Within HSE06 hybrid DFT, the magnesium–hydrogen complex (Mg_Hf–H_i) in monoclinic hafnia (charge 0, spin 1/2, about C1 symmetry, nucleus: O with 1 H at 1.69 Å, 2 Hf at 2.06 to 2.10 Å and 1 Mg at 2.11 Å, 2.7 Å from the atom with the most spin) (remark: this charge is never the stable one) is found to have a principal component of A(¹⁷O) with the smallest absolute value of -2.24 MHz, an intermediate-magnitude principal value of the ¹⁷O hyperfine tensor of -2.41 MHz, a ¹⁷O HFC principal value Aii (greatest in magnitude) of -20.4 MHz and a core correction A1c to the ¹⁷O Fermi-contact hyperfine coupling of 4.86 MHz.
Within HSE06 hybrid DFT, F on O's site next to P on Si's site in α-quartz SiO2 (P3221) (charge +1, spin 1/2, about C1 symmetry, nucleus: O with 1 P at 1.53 Å and 1 Si at 1.68 Å, 1.53 Å from the atom with the most spin) (remark: this charge is never the stable one) is found to have a principal component of A(¹⁷O) with the smallest absolute value of -42.1 MHz, an intermediate-magnitude principal value of the ¹⁷O hyperfine tensor of -43.7 MHz, a ¹⁷O HFC principal value Aii (greatest in magnitude) of -99.9 MHz and a core correction A1c to the ¹⁷O Fermi-contact hyperfine coupling of 14.2 MHz.
N on O's site next to a vacancy of O in monoclinic ZrO2 (P21/c) (charge 0, spin 1/2, on the O site with 4 Zr at a mean 2.21 Å and the O site with 3 Zr at a mean 2.09 Å, about C1 symmetry, nucleus: O with 3 Zr at 2.06 to 2.15 Å, 3.61 Å from the atom with the most spin) was studied in HSE06 hybrid DFT, where its principal component of A(¹⁷O) with the smallest absolute value equals -6.02 MHz, its intermediate-magnitude principal value of the ¹⁷O hyperfine tensor equals -6.15 MHz, its ¹⁷O HFC principal value Aii (greatest in magnitude) equals -14.2 MHz and its core correction A1c to the ¹⁷O Fermi-contact hyperfine coupling equals 1.93 MHz.
Within HSE06 hybrid DFT, Mg on Al's site next to a vacancy of Al in α-Al2O3 (R-3c) (charge -1, spin 1/2, about C1 symmetry, nucleus: O with 3 Al at 1.86 to 1.92 Å, with the most spin) (remark: the ground state is unsure) is found to have a principal component of A(¹⁷O) with the smallest absolute value of 71.3 MHz, an intermediate-magnitude principal value of the ¹⁷O hyperfine tensor of 71.9 MHz, a ¹⁷O HFC principal value Aii (greatest in magnitude) of -296 MHz and a core correction A1c to the ¹⁷O Fermi-contact hyperfine coupling of 103 MHz.